Simulation summary

formula & space group & system & method & remark & calculated widest gap near the Fermi level [eV] & calculated gap between filled and empty levels [eV] & measured \\
\hline
AlGaB$_4$N$_6$ & Pm & neutral F in an interstitial position (F$_\text{i}$), supercell size: 24 atoms & DFT-r2SCAN & - & 3.167 & 0.000 & - \\
Mg$_8$S$_7$Se & P3m1 & - & DFT-HSE06 & - & 3.614 & 3.614 & - \\
K$_2$SbNbO$_6$ & Pmm2 & neutral O-site vacancy (VO) (site 5 of 5), supercell size: 40 atoms & DFT-r2SCAN & - & 0.288 & 0.174 & - \\
ScIn$_5$N$_6$ & R3 & substitutional S on the N site (SN) (site 3 of 4), 1 of 12 replaced & DFT-PBE & - & 0.485 & 0.000 & - \\
MoSe2 & - & sheet & DFT-HSE06 & - & 2.063 & 2.063 & - \\
TiSnS3Se & P3m1 & neutral Ti-on-Sn antisite, 24-atom cell & PBE0 & doubtful: the step to a band edge, which was taken from another method's bands, may not hold here & 0.820 & 0.820 & - \\
zinc-blende BP & - & neutral B-site vacancy (VB), supercell size: 32 atoms & PBE+D3(BJ) & - & 0.576 & 0.000 & undoped BP (adamantine, F-43m): band gap 2.0 eV (300 K) \\
HfSnS$_4$ & P3m1 & substitutional Zr on the Hf site (ZrHf), 1 of 4 replaced & DFT (LDA) & - & 0.934 & 0.934 & - \\